CsPt5Ga8 [P4/mbm, tetragonal], (001) surface plane by RPBE → surface energy σ 0.14 J/m2
LiBiO3 [Pnna] by DFT-r2SCAN → surface oxygen vacancy formation energy -0.41 eV
Nb3VO6(SO4)4 [P-1, triclinic] by r²SCAN+rVV10 → net magnetic moment μ 0.00 μB per atom
KAlHfSiN4 [P21/m, monoclinic] by r²SCAN+rVV10 → net magnetic moment μ 0.00 μB per atom
Hf3Sn7O20 [Cmmm, orthorhombic] by DFT-HSE06 → theoretical VBM–CBM gap 3.37 eV
PoS2 [P-3m1] by rev-vdW-DF2 → net magnetic moment μ 0.00 μB per atom
Ba4W3S7 [Fm-3m, cubic] by DFT-r2SCAN → formation energy -1.50 eV per atom
Pt2B [P-3m1, trigonal] by r²SCAN+rVV10 → crystal density 17.02 g/cm³, decomposition energy ΔEd (compound minus competing phases) 102 meV per atom, atomization energy per atom 6.35 eV per atom, density of states at the Fermi level 0.30 per eV per atom
CsAg2VSeS3 [Ama2, orthorhombic] by r²SCAN+rVV10 → crystal density 4.41 g/cm³, decomposition energy ΔEd (compound minus competing phases) 26 meV per atom, atomization energy per atom 3.79 eV per atom
Ba4HfO6 [R-3c, rhombohedral] by r²SCAN0 → theoretical VBM–CBM gap 5.45 eV
BaSc2Zr2C3 [P21/m] by DFT-r2SCAN → maximum on-site magnetic moment 0.12 Bohr magnetons, net magnetization 0.00 T, absolute value of the spin polarization at EF 0.00 %
CsSc3Te5 [C2/m, monoclinic] by r²SCAN+rVV10 → theoretical VBM–CBM gap 0.54 eV